DFT results

HSE06 hybrid DFT run on monoclinic Ga(SO₄)(OH) (#15) finished: calculated minimum direct energy gap = 6.25 eV, calculated band-gap energy (incl. SOC) = 6.25 eV
r2SCAN+rVV10 run on monoclinic ZnIn₂Cl₈ (#12) finished: electron effective mass m* = 0.48 m_e
r2SCAN+rVV10 run on CsAuSnSe3 (C2/m) finished: m_h* (∥ b) = 0.34 m_e, hole mass 9° off the bc-plane normal = 3.6 m_e, effective mass of holes at 9° to the c-axis = 9.5 m_e
r2SCAN meta-GGA run on orthorhombic La₆Rh₄Ag (#63) finished: ρ × λ (worst axis) = 34.2 ×10⁻¹⁶ Ω m²
r2SCAN meta-GGA run on tetragonal Y₂AlSnC (#123) finished: optical dielectric constant (real part, 633 nm) = 1.9, imaginary part of the dielectric function at 633 nm = 20
r2SCAN meta-GGA run on rhombohedral CaGeSi (#166) finished: reflectance at 450 nm = 50 %, reflectance at 550 nm = 45 %, reflectance at 633 nm = 42 %, reflectance at 650 nm = 42 %
HSE06 hybrid DFT run on triclinic Ag₄Mo₂O₉ (#2) finished: calculated band gap = 0.00 eV
r2SCAN meta-GGA run on monoclinic CaCuMnSe₃ (#11) finished: saturation magnetic polarisation J_s = 0.37 T, spin polarization P at the Fermi energy = 77 %